{"formula": "pristine tetragonal SrTiO3(001) with TiO2 termination", "case": "etch step *OH + *OH → *O + H2O(g) (H2O forming from OH and a neighbouring OH; once the site has reacted with 2 HBr), 1.21 nm² cell", "xc": "transition-state theory on RPBE//r2SCAN+rVV10", "remark": "not checked against measurements; the initial surface may have a lower form; the products lie above the transition state", "log10 of the rate coefficient for barrier crossing in s⁻¹ at 25 °C": 0.5, "log10 of the rate coefficient for barrier crossing in s⁻¹ at 250 °C": 5.8, "log10 of the rate coefficient for barrier crossing in s⁻¹ at 600 °C": 8.6}
{"formula": "Si(001)–SiO2 interface model 2", "case": "Si atom (bonded to 3 O at 1.62 to 1.64 Å and 1 Si at 2.53 Å; 1.2 Å from the defect's centre; 3.2 Å into the amorphous SiO2 from the interface) at an O vacancy (charge 0; 2.5 Å into the amorphous SiO2 from the interface) in a stack", "xc": "HSE06", "remark": "one small model of the interface", "Si IAO charge (ground state) [e]": 1.41}
{"formula": "a-SiO2 with a surface OH coverage of 4.1 per nm²", "case": "tetrakis(dimethylamido)hafnium adsorbed on a full inhibitor layer of butylphosphonic acid (bound by BuPO3H2 + OH* → PC4H10O3* + H2O; 3.4 per nm²), less one molecule per cell,, 1.45 nm² cell", "xc": "transition-state theory on optB88-vdW//r2SCAN+rVV10", "remark": "not checked against measurements; one patch of a glass that a learned potential made; the slab has a lower form; with estimated vibrations", "k_B T² d ln k_des/dT for molecular desorption at 250 °C [eV]": 1.65, "common logarithm of k_des in s⁻¹ for the molecularly adsorbed species leaving intact at 150 °C": 2.6, "common logarithm of k_des in s⁻¹ for the molecularly adsorbed species leaving intact at 250 °C": 6.4, "common logarithm of k_des in s⁻¹ for the molecularly adsorbed species leaving intact at 350 °C": 8.9}
{"formula": "the reaction Co(Me-amd)* + H* → Co* + HMe-amd* on Si-terminated CoSi2(111)", "case": "HMe-amd: N,N'-dimethylacetamidine, Me-amd: N,N'-dimethylacetamidinate", "xc": "harmonic transition-state theory on optB88-vdW//rev-vdW-DF2", "remark": "the same calculation in rev-vdW-DF2 missed its lab check on barriers; only an estimate, as no saddle converged", "log₁₀(k_1/s⁻¹), forward step, per site with θ = 1 for each adsorbed reactant, T = 200 °C": 0.6, "log₁₀(k_1/s⁻¹), forward step, per site with θ = 1 for each adsorbed reactant, T = 300 °C": 2.8, "log₁₀(k_1/s⁻¹), forward step, per site with θ = 1 for each adsorbed reactant, T = 400 °C": 4.3, "log10 k_b (s⁻¹ per site, unit coverages) at 300 °C": 9.3}
{"formula": "gas-phase EI fragmentation pathway ZrBr4 + e⁻ → ZrBr3 + Br⁺ + 2e⁻", "xc": "r2SCAN-D4//ωB97X-D3(BJ)", "remark": "not checked against measurements", "thermochemical onset at 0 K [eV]": 16.09}
{"formula": "amorphous In-Ga-Zn oxide (In:Ga:Zn = 3:1:1)", "case": "In atom (bonded to 5 O; 3.51 Å from the defect) at interstitial H (charge +1; as a hydroxyl; nearest metals In at 2.4 Å, In at 2.8 Å, Zn at 2.8 Å, In at 2.8 Å and In at 2.9 Å)", "xc": "r²SCAN", "remark": "not checked against measurements; a learned potential made the glass; without the cell's charged background, about 0.2 eV higher per unit of positive charge; with the core hole its sign may differ", "In 1s XPS binding energy shift (initial-state approximation) referenced to the mean of all In sites in the defect-free film [eV]": 0.46, "In 1s BE shift (initial state only, same atom, defective minus pristine) [eV]": 0.00}
{"formula": "gaseous MgH(tBu)⁻", "case": "doublet, anion of: (tert-butyl)hydridomagnesium", "xc": "ωB97X-D3(BJ)", "Hirshfeld partial charge on magnesium [e]": -0.10, "charge from Hirshfeld population analysis on the lone H bound to the central Mg [e]": -0.32, "total Hirshfeld charge of the C(CH₃)₃ moiety [e]": -0.58, "unpaired spin population on magnesium from Hirshfeld analysis": 0.81, "Hirshfeld spin population of the monatomic H ligand on the central Mg": 0.05, "Hirshfeld spin population on the tert-butyl ligand": 0.14}
{"formula": "formation of [Zr(CH3O3S)(OH)3(H2O)2] from [Zr(OH)4(H2O)2], CH3O3S⁻ and H⁺ in aqueous solution with release of H2O", "case": "ligand, in any protonation state: methanesulfonate", "xc": "DLPNO-CCSD(T)/CBS//B3LYP-D4 plus ωB97M-V/SMD solvation with no outer waters and a literature proton hydration energy", "remark": "not checked against measurements, and ωB97M-V/SMD's mean absolute error on binding constants is 8.1 log units", "log_10 K (25 °C)": 7.2}